First-principles data

B$_2$O$_6$PtSr (R$\bar{3}$), under biaxial strain of +1% in the (11$\bar{2}$0) plane by DFT-r2SCAN (remark: without LO-TO splitting) → top optical phonon 1274 cm⁻¹
Br$_4$O$_4$Sc$_3$V (Fmm2) by rVV10 (remark: without LO-TO splitting) → top optical phonon 631 cm⁻¹
Mg$_5$STe$_4$ (I$\bar{4}$) by DFT-r2SCAN (remark: without LO-TO splitting) → top optical phonon 306 cm⁻¹
As$_4$MgPb$_2$Zn (I$\bar{4}$), uniaxial strain ε = -1.2% along [100] by PET-OMat-S (machine-learned potential) (remark: without LO-TO splitting) → top optical phonon 286 cm⁻¹
Zn5Se3Te2 (Imm2) by SevenNet-0+D3(BJ) (machine-learned potential) (remark: without LO-TO splitting) → top optical phonon 210 cm⁻¹
Sc2NbZn (P4/mmm) by PET-MAD-S 1.6 (machine-learned potential) (remark: without LO-TO splitting) → top optical phonon 211 cm⁻¹
BaN$_2$Ti (P4/nmm) by optPBE-vdW (remark: without LO-TO splitting) → top optical phonon 768 cm⁻¹
BiI$_2$PS$_2$ (Pm), constrained to the BiPSe$_2$I$_2$ lattice by rVV10 (remark: without LO-TO splitting) → top optical phonon 402 cm⁻¹